InGaAl₆ in Immm | PBE+D3(BJ) (remark: doubtful: it includes the strain energy of another functional's geometry) | energy of mixing from GaAl3 and InAl3 in the Cmmm structure: 9.607 meV/atom